| formula | space group | system | expt. | method | formation energy [eV per atom] |
|---|---|---|---|---|---|
| ordered Ba₀.₅Ca₀.₅ZnSi | P6̄m2 | - | - | r2SCAN | -0.47 |
| CaCuO₂Br | Cmcm | - | - | r²SCAN+rVV10 | -1.78 |
| BaAlBO₄ | F4̄3m | - | - | HSE06 | -2.94 |
| silver bismuth sulfide | R3̄m | - | AgBiS2 (phase not stated): formation enthalpy = -118.6 kJ/mol (298 K, EMF) | HSE06 | -0.26 |
| Pb₃La₂Nd₄O₆ | I4/mmm | - | - | r2SCAN | -2.71 |
| VNBr2 | Imm2 | - | - | r²SCAN+rVV10 | -0.65 |
| Rb₂Ti(BO₃)₂ | R3̄m | spin polarisation off | - | r²SCAN+rVV10 | -2.73 |
| LiZnAl₄Sb₅ | I4̄ | - | - | r2SCAN | -0.28 |
| Co₂Pt | Cmcm | - | - | r2SCAN | -0.08 |
| CuSbF7 | Imma | - | - | PBE | -2.00 |
| Na₂Ti₂Bi₂O | I4/mmm | - | - | r2SCAN | -1.11 |
| K₂P₄S₁₁ | P1 | - | - | r²SCAN+rVV10 | -0.52 |
| AgMoF₈ | P4/n | - | - | r²SCAN+U | -2.09 |
| LiEu₂CuSb₂ | Pmmn | - | - | r2SCAN | -0.95 |
| SrLu2ZnO5 | Immm | - | - | r2SCAN | -3.09 |
| arsenic | Im3̄m | - | As (yellow): formation enthalpy = 14.6 kJ/mol (relative to grey arsenic) | r²SCAN+rVV10 | 0.57 |